{"formula": "amorphous In-Zn oxide (In:Zn = 1:2)", "case": "Zn atom (bonded to 5 O; to 4 O without the defect; 2.72 Å from the defect) at interstitial H (charge -1; as a hydroxyl; nearest metals Zn at 2.5 Å, Zn at 2.7 Å, In at 2.8 Å, Zn at 2.8 Å and In at 3.1 Å)", "xc": "LAK on r2SCAN geometries", "remark": "such values missed their lab check; a learned potential made the glass; it may ionize in a larger cell; metals trap two of the electrons, and in HSE06 such forms are almost never as stable as charge +1; includes a lasting rearrangement of the glass", "C_Q(⁶⁷Zn) [MHz]": 24.3}
{"formula": "amorphous oxide of In and Zn in the atomic ratio 1:3", "case": "Zn atom (bonded to 5 O; 3.37 Å from the defect) at an O vacancy holding one H (charge -1; as H on metal; the missing O was bonded to 3 In and 1 Zn; nearest metals In at 1.6 Å, In at 2.0 Å, Zn at 2.3 Å, In at 2.7 Å and In at 3.6 Å)", "xc": "HSE06 on r2SCAN geometries", "remark": "such values missed their lab check; a learned potential made the glass; it may ionize in a larger cell; metals trap two of the electrons, and in HSE06 such forms are almost never as stable as charge +1", "C_Q(⁶⁷Zn) [MHz]": 22.2}